1. rock-salt HfC, (001) slab, 18.6 Å film: DFT (PBE) ⟨d_NN⟩ 2.285 Å, film thickness t from the outermost nuclear positions 16.28 Å, min. internuclear distance 2.218 Å
2. BaLu2Zr (P-6m2), (11-20) surface, 3.5 Å film: DFT (PBEsol) ⟨d_NN⟩ 3.230 Å, film thickness t from the outermost nuclear positions 2.974 Å, min. internuclear distance 2.898 Å
3. CaLaAlO4 (I4mm), (100) surface, 3.7 Å film: r2SCAN meta-GGA ⟨d_NN⟩ 2.029 Å, film thickness t from the outermost nuclear positions 2.529 Å, min. internuclear distance 1.861 Å
4. chalcopyrite ZnSnAs2, (110) slab, 8.3 Å film: r2SCAN meta-GGA ⟨d_NN⟩ 2.485 Å, film thickness t from the outermost nuclear positions 6.766 Å, min. internuclear distance 2.417 Å
5. trigonal InAl2N2As (P3m1, No. 156), (11-20) slab, 7.0 Å film: DFT (PBEsol) ⟨d_NN⟩ 1.989 Å, film thickness t from the outermost nuclear positions 6.571 Å, min. internuclear distance 1.823 Å
6. TiVCo2Si2 (P21/m), (010) surface, 7.3 Å film: DFT (PBE) ⟨d_NN⟩ 2.329 Å, film thickness t from the outermost nuclear positions 5.874 Å, min. internuclear distance 2.240 Å
7. tetragonal LiZrSiP (P4/nmm, No. 129), (100) slab, 3.5 Å film: DFT-LDA ⟨d_NN⟩ 2.386 Å, film thickness t from the outermost nuclear positions 2.463 Å, min. internuclear distance 2.357 Å
8. orthorhombic Cd2ZnS2Se (Imm2, No. 44), (010) slab, 4.1 Å film: DFT (PBE) ⟨d_NN⟩ 2.410 Å, film thickness t from the outermost nuclear positions 4.744 Å, min. internuclear distance 2.324 Å
9. CoAl5 (P2/m), (001) surface, 19.4 Å film: DFT (PBEsol) ⟨d_NN⟩ 2.580 Å, film thickness t from the outermost nuclear positions 17.78 Å, min. internuclear distance 2.511 Å
10. monoclinic TiAl4 (C2/m, No. 12), (110) slab, 9.0 Å film: DFT (PBE) ⟨d_NN⟩ 2.692 Å, film thickness t from the outermost nuclear positions 8.089 Å, min. internuclear distance 2.652 Å
11. tetragonal CaBiS2F (P4/nmm, No. 129), nanosheet, 2 layers: PBE+D3(BJ) ⟨d_NN⟩ 2.507 Å, thickness between the outermost atoms 24.58 Å, average layer spacing d_avg 13.75 Å
12. rhombohedral NaMoO2 (R-3m, No. 166), (11-20) slab, 4.2 Å film: r2SCAN meta-GGA ⟨d_NN⟩ 2.107 Å, film thickness t from the outermost nuclear positions 3.407 Å, min. internuclear distance 2.013 Å
13. orthorhombic Cs2Ga2Br3Cl3 (Fmm2, No. 42), (110) slab, 15.0 Å film: DFT (PBEsol) ⟨d_NN⟩ 2.698 Å, film thickness t from the outermost nuclear positions 14.86 Å, min. internuclear distance 2.280 Å
14. In5PAs4 (I-4m2), (100) surface, 6.5 Å film: DFT (PBE) ⟨d_NN⟩ 2.641 Å, film thickness t from the outermost nuclear positions 4.886 Å, min. internuclear distance 2.574 Å
15. tetragonal CuO (P4_2/mmc, No. 131), (101) slab, 12.8 Å film: DFT (PBE) ⟨d_NN⟩ 1.907 Å, film thickness t from the outermost nuclear positions 11.28 Å, min. internuclear distance 1.841 Å
16. ilmenite-type LiNbO3 (R-3, No. 148), (0001) slab, 9.2 Å film: DFT-LDA ⟨d_NN⟩ 1.904 Å, film thickness t from the outermost nuclear positions 7.581 Å, min. internuclear distance 1.876 Å
17. orthorhombic GeSiO4 (Cmmm, No. 65), (010) slab, 6.1 Å film: DFT (PBEsol) ⟨d_NN⟩ 1.787 Å, film thickness t from the outermost nuclear positions 5.622 Å, min. internuclear distance 1.697 Å
18. tetragonal Sc3InAlN5 (I4mm, No. 107), (110) slab, 4.5 Å film: DFT (PBEsol) ⟨d_NN⟩ 2.084 Å, film thickness t from the outermost nuclear positions 2.355 Å, min. internuclear distance 1.943 Å
19. reidite (ZrSiO4) (I4_1/a, No. 88), (001) slab, 10.6 Å film: DFT (PBE) ⟨d_NN⟩ 1.742 Å, film thickness t from the outermost nuclear positions 9.682 Å, min. internuclear distance 1.665 Å
20. orthorhombic GeS (Pnma), sheet, 1 layer: rev-vdW-DF2 ⟨d_NN⟩ 2.413 Å, thickness between the outermost atoms 2.584 Å, lattice parameter along the a axis 3.640 Å, b 4.398 Å
21. SrPtIn2 (Cmcm), (001) surface, 12.0 Å film: DFT (PBE) ⟨d_NN⟩ 2.886 Å, film thickness t from the outermost nuclear positions 11.11 Å, min. internuclear distance 2.779 Å
22. hexagonal WN (P6_3mc, No. 186), (10-10) slab, 10.0 Å film: DFT-LDA (remark: doubtful) ⟨d_NN⟩ 1.960 Å, min. internuclear distance 1.925 Å
23. cubic MgLuLi2 (Fm-3m, No. 225), (110) slab, 5.0 Å film: DFT (PBE) ⟨d_NN⟩ 3.126 Å, film thickness t from the outermost nuclear positions 4.107 Å, min. internuclear distance 3.124 Å
24. tetragonal LaC2 (I4/mmm), (110) surface, 5.6 Å film: DFT (PBE) ⟨d_NN⟩ 1.746 Å, film thickness t from the outermost nuclear positions 2.807 Å, min. internuclear distance 1.301 Å
25. tetragonal SnGeO4 (P-42_1m, No. 113), (001) slab, 18.3 Å film: DFT (PBEsol) ⟨d_NN⟩ 1.933 Å, film thickness t from the outermost nuclear positions 16.95 Å, min. internuclear distance 1.873 Å
26. hexagonal TaInSe2 (P-6m2, No. 187), (11-20) slab, 8.5 Å film: DFT (PBEsol) ⟨d_NN⟩ 2.627 Å, film thickness t from the outermost nuclear positions 7.239 Å, min. internuclear distance 2.444 Å
27. orthorhombic TiTaSi4 (Amm2, No. 38), (010) slab, 5.3 Å film: DFT (PBEsol) ⟨d_NN⟩ 2.485 Å, film thickness t from the outermost nuclear positions 3.823 Å, min. internuclear distance 2.387 Å
28. trigonal Fe2Mn (P-3m1, No. 164), (0001) slab, 11.9 Å film: DFT (PBEsol) (remark: not the ground state; doubtful) ⟨d_NN⟩ 2.371 Å, film thickness t from the outermost nuclear positions 9.796 Å, min. internuclear distance 2.350 Å
29. trigonal InGaSe2 (P3m1, No. 156), nanosheet, 1 layer: PBE+D3(BJ) ⟨d_NN⟩ 2.572 Å, thickness between the outermost atoms 5.129 Å, lattice parameter along the a axis 3.889 Å
30. rhombohedral Y2Ni2BiSb (R3m, No. 160), (11-20) slab, 4.5 Å film: DFT (PBEsol) ⟨d_NN⟩ 2.531 Å, film thickness t from the outermost nuclear positions 2.558 Å, min. internuclear distance 2.457 Å
31. TaN, film, in (10-10) orientation,, about 8 Å thick, with W for the outermost Ta: DFT (PBE) ⟨d_NN⟩ 2.076 Å, thickness between the outermost atoms 5.579 Å, first-neighbor distance from a substitutional site to the film's host atoms 2.049 Å
32. K2PtF6 (P-3m1), (10-10) surface, 20.4 Å film: DFT (PBE) ⟨d_NN⟩ 2.163 Å, film thickness t from the outermost nuclear positions 18.65 Å, min. internuclear distance 1.953 Å